BaBr2CaF2 (space group P4mm, #99), at the lattice parameters of BaSrF2Br2 by r²SCAN -> calculated smallest direct gap 5.224 eV
Bi2MgTe4 (space group R-3m, #166) by GFN1-xTB (tight binding) -> elastic constant C44 13.97 GPa, Poisson's ratio (Hill average) 0.376
Al2InN4Sc (space group P-4m2, #115), pressure: 5 GPa by r²SCAN -> lattice constant a 3.251 Å, lattice constant c 9.275 Å, density 4.569 g/cm³, mean distance to the nearest neighbour 1.952 Å, shortest distance from In to its first shell of neighbours 2.124 Å, longest distance from In to its first shell of neighbours 2.124 Å
Au2CaSi (space group R-3m, #166), at the lattice parameters of CaCu2Si by optB86b-vdW -> density of states within about 0.2 eV of the Fermi level 0.395 states/eV per atom, mean Fermi velocity 8.160 10⁵ m/s
RbNaMg2As2 (space group P4mm), on the lattice of KNaMg2As2 by r²SCAN -> mean distance to the nearest neighbour 2.884 Å, mean distance from the Rb site to its 13 nearest neighbours 3.580 Å
HfSSe3Sn (space group Cm, #8) by r2SCAN0+SOC -> calculated band gap 2.04 eV
Ga2AlAs3 (space group Cmc21) by r2SCAN+D3(BJ) (remark: doubtful: it includes the strain energy of another functional's geometry) -> energy of formation -0.49 eV per atom
HgSTe3Zn3 (space group Amm2, #38) by Stillinger-Weber (force field) -> shear modulus (Hill average) 21.10 GPa, Young's modulus (Hill average) 56.46 GPa, Poisson's ratio (Hill average) 0.338, longitudinal speed of sound in a polycrystal 3.742 km/s, transverse speed of sound in a polycrystal 1.852 km/s, elastic Debye temperature 205.3 K
C3Ge5 (space group Cm, #8), under biaxial strain of +1% in the (001) plane by GGA-PBEsol -> density of states within about 0.2 eV of the Fermi level 0.121 states/eV per atom
NaAgF2 (space group R-3m) by GGA-PBEsol -> energy of formation -1.80 eV per atom
In2AlN3 (space group Cmc21) by HSEsol -> calculated smallest direct gap 2.018 eV
NbO4Y (space group P2/c, #13) by r2SCAN+D3(BJ) -> mean electronic relative permittivity 4.562, long-wavelength refractive index (mean over directions) 2.136
LaNbO8Si2 (space group I-4m2, #119) by LAK -> calculated band gap 2.73 eV
InO4V-I by HSE -> calculated smallest direct gap 4.795 eV
CN5V6 (space group Amm2, #38) by GGA-PBEsol -> energy of formation -1.02 eV per atom
MgRu2Ta (space group Fm-3m, #225) by r²SCAN (remark: without LO-TO splitting) -> top optical phonon 333 cm⁻¹
C3Hf2Mo2N (space group Pmmm, #47) by BEEF-vdW -> volume 11.6 Å³ per atom
H2HfSe (space group R-3m, #166), under biaxial strain of -3% in the (0001) plane by rev-vdW-DF2 -> volume 12.1 Å³ per atom
Na2Sc2S3Te (space group C2), on the lattice of Na2Al2S3Te by Hartree-Fock+SOC -> calculated band gap 9.32 eV
ordered Ge0.125Si0.875 (space group P3m1, #156), -1.5% (10-10) biaxial strain, out-of-plane dimension fixed by PET-OMAD-S (machine-learned potential) -> energy relative to the unstrained cell 6.018 meV/atom, mean in-plane stress, positive in tension -3.287 GPa
AlInPSb (space group Pmm2, #25) by GGA-PBEsol -> calculated band gap 0.25 eV
Hf3Cu (space group P4/mmm) by PET-OMat-S (machine-learned potential) -> shear modulus (Hill average) 55.82 GPa, Young's modulus (Hill average) 144.2 GPa, elastic constant C11 187.2 GPa, elastic constant C12 71.32 GPa, elastic constant C13 88.63 GPa, elastic constant C33 164.7 GPa
Cl3Cs2Tl (space group Immm, #71), under biaxial strain of -0.75% in the (001) plane by HSE -> calculated smallest direct gap 5.114 eV, energy relative to the unstrained cell 0.341 meV/atom, mean in-plane stress, positive in tension -0.182 GPa
Al2CaO6Ti (space group R3, #146) by HSE -> calculated smallest direct gap 4.976 eV